Calculations on an O atom (bonded to 3 In and 1 Zn; to 2 In and 2 Zn without the defect; 3.03 Å from the defect) at an O vacancy holding one H (charge -1; as H on metal; the missing O was bonded to 2 In and 1 Zn; nearest metals In at 1.6 Å, In at 1.8 Å, Zn at 2.2 Å, Zn at 2.6 Å and In at 3.4 Å) in low-density amorphous InGaZnO4 (5.24 g/cm³) with LAK on r2SCAN geometries (remark: such values missed their lab check; a learned potential made the glass; metals trap two of the electrons, and in HSE06 such forms are almost never as stable as charge +1) yield a ¹⁷O C_Q of 2.03 MHz.